r²SCAN ΔSCF on r²SCAN+rVV10 geometries run on pristine β-Si₃N₄(0001), F atom (in C5HF6O2; bonded to C; one of 6 alike) of reacted hexafluoroacetylacetone (enol) (split into C5HF6O2 (on N and Si) and H (on N)), θ = 0.67 nm⁻² (remark: its lab check passed, but had no case like this; the surface is metastable, as it has a lower form; other products may be lower) finished: F 1s binding energy (referenced to the vacuum level of the adsorbate-free surface, calibrated to one measured line) = 693.08 eV
r²SCAN ΔSCF on r²SCAN+rVV10 geometries run on bare AlN(10-10), F atom (bonded to Al of the surface) of reacted hexafluoroacetylacetone (enol) (split into C5H2F5O2 (on Al and N) and F (on Al)), coverage 1.08 per nm² (remark: its lab check passed, but had no case like this; other products may be lower) finished: F 1s binding energy (referenced to the vacuum level of the adsorbate-free surface, calibrated to one measured line) = 688.72 eV
HSE06 ΔSCF run on SiO₂/Al₀.₂₅Ga₀.₇₅N structure with polar interfaces, added F atom (bonded to 1 Al at 1.67 Å; 0.8 Å into the amorphous SiO2 from the interface at the metal face (0001) of Al0.25Ga0.75N) at a Ga dangling bond (backed by three N) with added F (charge 0; at the interface at the metal face (0001) of Al0.25Ga0.75N) in a stack (remark: atoms' shifts narrowly missed their lab check; one small model of the interface; the passivant doesn't stay bonded at the defect; the defect has rebonded away from its first site) finished: fluorine 1s core-electron binding energy (ref. Al₀.₂₅Ga₀.₇₅N VBM, single-line experimental calibration) = 681.83 eV
PBEsol ΔSCF on r²SCAN+rVV10 geometries run on bare Si₀.₅Ge₀.₅(100) slab with surface dimers buckled in a p(2 × 2) pattern, F atom (in F5W; bonded to W; F-W 1.85 Å; one of 3 alike) of reacted WF6 (split into F5W (on Ge and Si) and F (on Si)), θ = 0.82 nm⁻² (remark: its lab check passed, but had no case like this; one random arrangement of the alloy; other products may be lower; less sure, as electrons probably drifted into a level that the hole pulls down) finished: F 1s binding energy (referenced to the vacuum level of the adsorbate-free surface, calibrated to one measured line) = 689.96 eV
r²SCAN ΔSCF on r²SCAN+rVV10 geometries run on pristine GaAs(110), F atom (bonded to B; F-B 1.38 Å; one of 2 alike) of intact adsorbed BF3, θ = 0.74 nm⁻² (remark: its lab check passed, but had no case like this) finished: F 1s binding energy (referenced to the vacuum level of the adsorbate-free surface, calibrated to one measured line) = 690.92 eV
PBEsol ΔSCF on r²SCAN geometries run on orthorhombic Hf0.5Zr0.5O2 between TiN(111) electrodes with 5.6 more O per nm², added F atom (bonded to 5 Ti at 2.06 to 2.52 Å; 1.6 Å into the electrode from the electrode's outer plane that the polarization points towards) at interstitial F (1.6 Å into the electrode from the electrode's outer plane that the polarization points towards) in a stack (remark: atoms' shifts narrowly missed their lab check; one small model of the interface; the oxide has a head-to-head domain wall; includes a wider rearrangement of the stack; atoms move off their sites; the defect has rebonded away from its first site) finished: F 1s CEBE (zero at E_F, scale calibrated to one measured line) = 686.01 eV
r²SCAN ΔSCF on r²SCAN+rVV10 geometries run on pristine (0001) facet of α-phase Al₂O₃, F atom (bonded to C, and to Al of the surface) of intact adsorbed CH3F, θ = 0.73 nm⁻² (remark: its lab check passed, but had no case like this; less sure, as electrons probably drifted into a level that the hole pulls down) finished: F 1s binding energy (referenced to the vacuum level of the adsorbate-free surface, calibrated to one measured line) = 693.99 eV
PBEsol ΔSCF on r²SCAN+rVV10 geometries run on bare bixbyite Y2O3(111), F atom (in C5HF6O2; bonded to C; one of 5 alike) of reacted hexafluoroacetylacetone (enol) (split into C5HF6O2 (on Y) and H (on O)), coverage 0.52 per nm² (remark: its lab check passed, but had no case like this; other products may be lower) finished: F 1s binding energy (referenced to the vacuum level of the adsorbate-free surface, calibrated to one measured line) = 694.04 eV
PBEsol ΔSCF on r²SCAN+rVV10 geometries run on bare InP(110), F atom (bonded to P of the surface) of reacted ClF3 (split into Cl (on In and P), 2 × F (on In) and F (on P)), coverage 0.68 per nm² (remark: its lab check passed, but had no case like this; other products may be lower) finished: F 1s binding energy (referenced to the vacuum level of the adsorbate-free surface, calibrated to one measured line) = 691.18 eV
PBEsol ΔSCF on HSE06 geometries run on amorphous SiO₂ with an orthorhombic Hf₀.₅Zr₀.₅O₂(100) overlayer, added F atom (bonded to 1 Zr at 2.05 Å and 1 Hf at 2.14 Å with an angle of 132°; 0.4 Å into the orthorhombic Hf0.5Zr0.5O2 from the interface) at an O vacancy with added 2 F (charge 0; at the interface) in a stack (remark: atoms' shifts narrowly missed their lab check; one small model of the interface; the alloy is an ordered stand-in) finished: core-level F 1s binding energy (from the valence band maximum of orthorhombic Hf0.5Zr0.5O2, calibrated to one measured line) = 683.13 eV
PBEsol ΔSCF on r²SCAN+rVV10 geometries run on hydroxylated monoclinic ZrO2(-111), with 4.5 bridging OH per nm², F atom (bonded to Zr of the surface) of intact adsorbed ClF3, coverage 0.75 per nm² (remark: its lab check passed, but had no case like this; at best metastable, as a reacted form is lower) finished: F 1s binding energy (referenced to the vacuum level of the adsorbate-free surface, calibrated to one measured line) = 688.86 eV
PBEsol ΔSCF on r²SCAN+rVV10 geometries run on bare Pd(111), F atom (bonded to 3 Pd of the surface) of reacted NF3 (split into F2N (on Pd) and F (on Pd)), coverage 0.95 per nm² (remark: its lab check passed, but had no case like this; other products may be lower) finished: binding energy of the F 1s photoemission line (zero at the Fermi level, calibrated using one measured line) = 682.16 eV
r²SCAN ΔSCF on r²SCAN+rVV10 geometries run on fluorinated (-111) surface of monoclinic HfO₂ with 18.3 F atoms per nm², surface F atom (bonded to 2 Hf; 2.6 Å below the adsorbate-free surface's top heavy atom; one of 3 alike) beside intact adsorbed Sn(NMe2)4, θ = 0.76 nm⁻² (remark: its lab check passed, but had no case like this; the surface is metastable, as it has a lower form; a bond of the surface opens) finished: F 1s binding energy (referenced to the vacuum level of the adsorbate-free surface, calibrated to one measured line) = 692.49 eV
HSE06 ΔSCF run on HfO2/SiO2 on Si(001), added F atom (bonded to 1 Si at 1.60 Å; 0.8 Å into the amorphous SiO2 from the Si/SiO2 interface at the channel's lower face) at a Si dangling bond (backed by two Si and one O) with added F (charge 0; 0.1 Å into the amorphous SiO2 from the Si/SiO2 interface at the channel's lower face) in a stack (remark: atoms' shifts narrowly missed their lab check; one small model of the interface) finished: Si-VBM-referenced F 1s binding energy E_b with single-line calibration to experiment = 685.35 eV
HSE06 ΔSCF on r²SCAN+rVV10 geometries run on hydroxylated rutile SnO₂(110), 4.7 OH_t and 4.7 OH_b per nm², F atom (in F5W; bonded to W) of the adsorbed product of the step O-H* + WF6 → O-WF5* + HF, θ = 0.78 nm⁻² (remark: its lab check passed, but had no case like this; the product may have lower forms; less sure, as electrons probably drifted into a level that the hole pulls down) finished: F 1s binding energy (referenced to the vacuum level of the adsorbate-free surface, calibrated to one measured line) = 690.33 eV
PBEsol ΔSCF on r²SCAN+rVV10 geometries run on hydroxylated anatase TiO2(001), with 4.7 terminal OH per nm², F atom (bonded to Xe; accepting an H bond from O) of intact adsorbed XeF2, coverage 0.78 per nm² (remark: its lab check passed, but had no case like this; the real surface's full reconstruction is left out; at best metastable, as a reacted form is lower; less sure, as electrons probably drifted into a level that the hole pulls down) finished: F 1s binding energy (referenced to the vacuum level of the adsorbate-free surface, calibrated to one measured line) = 690.60 eV